First-principles data

Calculations on 2H-WS₂ (space group P6₃/mmc) (-1% biaxial strain parallel to (0001)) with GFN1-xTB (tight binding) (remark: doubtful: it relaxed to a cell whose proportions differ from the given one's by over 8%) yield a strain energy Es of 2.601 meV/atom and an average in-plane stress (tensile positive) of -2.466 GPa.